We ran r2SCAN with HSE06 band edges on Fe on Al's site in zinc-blende AlP (F-43m) (in the growth that favours it most, with chemical potentials relative to the elements of -0.08 eV for Fe and -0.68 eV for Al) (remark: not checked against measurements) and found that its E_form at the VBM (q = 0) is 1.50 eV, its E_form at the VBM (q = -1) is 3.04 eV, its E_form at the VBM (q = -2) is 5.79 eV and its defect formation energy with EF halfway between the VBM and CBM is 1.50 eV.
When a P dopant on an O site in HZO (Cmmm) (at the 4g position coordinated by 1 Hf and 2 Zr atoms, mean bond length 2.10 Å, optimal growth conditions for incorporation, with P and O chemical potentials of 0 and -3.99 eV referenced to the pure elements) is calculated with r2SCAN with HSE06 band edges (remark: the host itself is unstable; the chemical potentials are unsure; not checked against measurements), the E_form at the VBM (q = +4) is -8.29 eV, the E_form at the VBM (q = +3) is -5.57 eV, the E_form at the VBM (q = +1) is 1.03 eV, the E_form at the VBM (q = 0) is 4.22 eV and the E_form at the VBM (q = -1) is 6.97 eV.